First-principles data

cadmium telluride (CdTe), (110) facet, slab thickness = 4.6 Å; PBEsol; average distance from each atom to its closest neighbor 2.745 Å; height difference between the highest and lowest nuclei in the film 2.827 Å; shortest interatomic distance d<sub>min</sub> 2.745 Å
In3PAsSb [Imm2], (010) surface, 6.5 Å film; PBEsol; average distance from each atom to its closest neighbor 2.628 Å; height difference between the highest and lowest nuclei in the film 5.173 Å; shortest interatomic distance d<sub>min</sub> 2.543 Å